First-principles data

NiCu2Zn3 in P4/mmm was studied in OFR2, where its DOS within ~0.2 eV of EF equals 0.358 states/eV per atom.